DFT results

PBEsol on HSE06 geometries run on β-Si3N4 (#176), silicon-site chromium (Cr_Si), charge 0, spin 1, about Cs symmetry, nucleus: N with 2 Si at 1.73 Å and 1 Cr at 1.79 Å, 1.79 Å from the atom with the most spin finished: isotropic part of the nitrogen-14 hyperfine tensor = -4.22 MHz, ¹⁴N anisotropic hyperfine constant b (A∥ = a + 2b) = 0.53 MHz, CQ(¹⁴N) = -0.85 MHz, Voronoi atomic spin population ρ = -0.014 electrons
DD-PBE0 on HSE06 geometries run on Ga1 N1, nitrogen-site fluorine (F_N), charge +1, spin 1/2, about Cs symmetry, nucleus: N with 4 Ga at 1.94 to 1.95 Å, 1.95 Å from the atom with the most spin (remark: this charge is never the stable one) finished: isotropic part of the nitrogen-14 hyperfine tensor = 31.0 MHz, ¹⁴N anisotropic hyperfine constant b (A∥ = a + 2b) = 3.21 MHz, CQ(¹⁴N) = -0.14 MHz, Voronoi atomic spin population ρ = 0.072 electrons